Simulation summary

Q: What does MN12-SX give for YLi5F8 (space group I-4m2)?
A: The computed E_gap is 9.81 eV.

Task: estimate the PBEsol result for AuZn2Al6 (space group P-62m).
Answer: cell volume per atom 16.4 Å³ per atom

Task: estimate the PBEsol result for MgMoSe4 (space group P2/c) (remark: without LO-TO splitting).
Answer: ω_max(Γ) 267 cm^-1

Q: What does SevenNet-0 (machine-learned potential) give for IrPt2Cu (space group Pmmm) (remark: doubtful: it relaxed to a cell whose proportions differ from the given one's by over 8%)?
A: The bulk modulus B0 is 238 GPa.